Computed values

Task: estimate the r2SCAN with semicore states result for an O atom (bonded to 1 In and 2 Ga at 1.82 to 2.06 Å) in non-crystalline In-Ga oxide of metal composition In:Ga = 1:1 (defect-free, quenched sample 4) (remark: such values missed their lab check; a learned potential made the glass).
Answer: C_Q(¹⁷O) 6.06 MHz

Task: estimate the HSE06 on r2SCAN geometries result for an O atom (bonded to 3 In and 1 Zn; 3.79 Å from the defect) at interstitial H (charge +1; as a hydroxyl; nearest metals Zn at 2.4 Å, In at 2.5 Å, In at 2.6 Å, In at 2.7 Å and In at 2.7 Å) in amorphous phase of In-Ga-Zn-O with 4:1:1 cation stoichiometry (remark: such values missed their lab check; a learned potential made the glass).
Answer: C_Q(¹⁷O) 1.62 MHz

Q: What does HSE06 on r2SCAN geometries give for an O atom (bonded to 2 Ga and 1 Zn; 1.76 Å from the defect) at interstitial H (charge -1; as a hydroxyl; nearest metals Zn at 2.5 Å, Zn at 2.5 Å, Zn at 2.6 Å, Zn at 2.8 Å and Zn at 3.0 Å) in amorphous phase of In-Ga-Zn-O with 1:3:6 cation stoichiometry (remark: such values missed their lab check; a learned potential made the glass; it may ionize in a larger cell; metals trap two of the electrons, and in HSE06 such forms are almost never as stable as charge +1)?
A: The C_Q(¹⁷O) is 3.66 MHz.

Task: estimate the LAK on r2SCAN geometries result for an O atom (bonded to 1 In and 2 Ga; to 1 In, 2 Ga and 1 Zn without the defect; 2.83 Å from the defect) at an O vacancy (charge 0; the missing O was bonded to 1 In, 1 Ga and 1 Zn; nearest metals Zn at 1.6 Å, Ga at 1.9 Å, In at 1.9 Å, Ga at 2.6 Å and Ga at 3.0 Å) in amorphous InGaZnO4 (remark: such values missed their lab check; a learned potential made the glass).
Answer: C_Q(¹⁷O) 4.30 MHz

Q: What does r²SCAN give for an O atom (bonded to 4 In; 1.81 Å from the defect) at an O vacancy holding one H (charge +1; as H on metal; the missing O was bonded to 4 In; nearest metals In at 2.1 Å, In at 2.2 Å, In at 2.3 Å, In at 2.6 Å and In at 3.5 Å) in amorphous In-Ga-Zn oxide (In:Ga:Zn = 10:1:1) (remark: such values missed their lab check; a learned potential made the glass; the sign means little, as η is near 1)?
A: The C_Q(¹⁷O) is -2.49 MHz and the asymmetry ηQ of the quadrupole coupling tensor is 0.93.

Q: What does HSE06 on r2SCAN geometries give for an O atom (bonded to 2 In, 1 Ga and 1 Zn; 3.56 Å from the defect) at an O vacancy (charge +2; the missing O was bonded to 2 In and 2 Zn; nearest metals In at 2.4 Å, Zn at 2.7 Å, In at 2.8 Å, Zn at 3.2 Å and In at 3.6 Å) in amorphous phase of In-Ga-Zn-O with 2:1:2 cation stoichiometry (remark: such values missed their lab check; a learned potential made the glass; includes a lasting rearrangement of the glass)?
A: The C_Q(¹⁷O) is 1.85 MHz.

Task: estimate the HSE06 on r2SCAN geometries result for an O atom (bonded to 1 In, 1 Ga and 1 Zn; to 2 In, 1 Ga and 1 Zn without the defect; 3.30 Å from the defect) at interstitial H (charge -1; as a hydroxyl; nearest metals In at 2.6 Å, In at 2.7 Å, In at 2.8 Å, In at 2.8 Å and Zn at 3.1 Å) in amorphous In-Ga-Zn oxide (In:Ga:Zn = 4:2:3) (remark: such values missed their lab check; a learned potential made the glass; it may ionize in a larger cell; metals trap two of the electrons, and in HSE06 such forms are almost never as stable as charge +1; includes a lasting rearrangement of the glass).
Answer: C_Q(¹⁷O) 4.94 MHz

Q: What does LAK on r2SCAN geometries give for an O atom (bonded to 1 In, 1 Ga and 2 Zn at 1.89 to 2.12 Å) in amorphous phase of In-Ga-Zn-O with 1:1:2 cation stoichiometry (defect-free, quenched sample 6) (remark: such values missed their lab check; a learned potential made the glass; the sign means little, as η is near 1)?
A: The C_Q(¹⁷O) is 2.59 MHz.

Q: What does HSE06 on r2SCAN geometries give for an O atom (bonded to 2 Ga and 1 Zn; 2.97 Å from the defect) at an O vacancy holding one H (charge -1; as H on metal; the missing O was bonded to 2 Ga and 2 Zn; nearest metals Zn at 1.9 Å, Ga at 2.1 Å, Ga at 2.1 Å, Zn at 2.2 Å and Zn at 3.2 Å) in non-crystalline Ga-Zn oxide of metal composition Ga:Zn = 1:1 (remark: such values missed their lab check; a learned potential made the glass; metals trap two of the electrons, and in HSE06 such forms are almost never as stable as charge +1)?
A: The C_Q(¹⁷O) is 5.45 MHz.

Q: What does LAK on r2SCAN geometries give for an O atom (bonded to 1 In and 2 Ga; 3.38 Å from the defect) at an O vacancy (charge 0; the missing O was bonded to 1 In, 1 Ga and 2 Zn; nearest metals In at 1.5 Å, Ga at 1.8 Å, Zn at 1.8 Å, Zn at 2.8 Å and Ga at 3.7 Å) in amorphous phase of In-Ga-Zn-O with 2:1:1 cation stoichiometry (remark: such values missed their lab check; a learned potential made the glass; the sign means little, as η is near 1)?
A: The C_Q(¹⁷O) is 4.59 MHz.

Task: estimate the r2SCAN with semicore states result for an O atom (bonded to 3 In at 2.04 to 2.13 Å) in amorphous phase of In-Ga-Zn-O with 5:1:3 cation stoichiometry (defect-free, quenched sample 2) (remark: such values missed their lab check; a learned potential made the glass).
Answer: C_Q(¹⁷O) 4.90 MHz

Task: estimate the r²SCAN result for an O atom (bonded to 2 In and 1 Ga; 3.47 Å from the defect) at an O vacancy holding one H (charge +1; as H on metal; the missing O was bonded to 1 In and 2 Ga; nearest metals Ga at 1.8 Å, Ga at 2.2 Å, In at 2.3 Å, In at 3.2 Å and Ga at 3.2 Å) in non-crystalline In-Ga oxide of metal composition In:Ga = 3:1 (remark: such values missed their lab check; a learned potential made the glass).
Answer: C_Q(¹⁷O) 5.00 MHz and asymmetry ηQ of the quadrupole coupling tensor 0.43